DFT results

r²SCAN predicts that Ti2NbO6 [P42/mnm] has a bulk modulus of 227 GPa.
r2SCAN+rVV10 predicts that Fm-3m ScAs(100) on I41/amd HfSiO4(101) has a shortest distance across of 2.10 Å and an interface dipole of 0.997 eV.
r2SCAN+rVV10 with HSE06 band edges gives Fm-3m LiI(110) on I-42d CuInS2(101) a valence offset (film less substrate) of -1.39 eV and a conduction offset (film less substrate) of 2.38 eV.
r2SCAN+rVV10 gives a film of I4$_{1}$/amd SrCu$_{2}$O$_{2}$(100) on I4$_{1}$22 CdAs$_{2}$(110) a work of separation of 1.12 J/m², a shortest distance across of 2.06 Å and an interface dipole of 0.0640 eV.
r2SCAN+rVV10 gives a film of P6$_{3}$/mmc Co(0001) on R-3m Bi$_{2}$Te$_{3}$(0001) (remark: this method failed a lab check: work of separation) a work of separation of 1.25 J/m².
r2SCAN+rVV10 gives a film of I4/mmm NbPd$_{3}$(101) on P2$_{1}$/c TaON(100) a shortest distance across of 2.00 Å and an interface dipole of -0.457 eV.
r2SCAN+rVV10 predicts that a film of F-43m BP(110) on R-3m CuInO$_{2}$(01-12) has a work of separation of 1.84 J/m², a shortest distance across of 1.49 Å and an interface dipole of 1.01 eV.
r2SCAN+rVV10 with HSE06 band edges predicts that P6$_{3}$/mmc Sc$_{2}$O$_{2}$S(0001) covered by P-4m2 InGaSb$_{2}$(112) [zincblende (110)] has a valence offset (film less substrate) of 1.72 eV and a conduction offset (film less substrate) of -1.41 eV.